Calculated properties

Calculations on an unsupported 4-cation-layer HfO2 (001) slab cleaved from the antipolar Pbca phase (indexed with a = 10.0 Å, b = 5.2 Å, c = 5.0 Å, no adsorbates) with r2SCAN on r2SCAN+rVV10 geometries (remark: not checked against measurements) yield a surface energy (mean of both faces) of 1.92 J/m², an energy relative to the bulk monoclinic (P21/c) phase of 823.4 meV per cation, an energy of the crystal that it was cut from relative to the bulk monoclinic (P21/c) phase of 44.1 meV per cation and a magnitude of the difference between its faces' vacuum levels of 0.00 eV.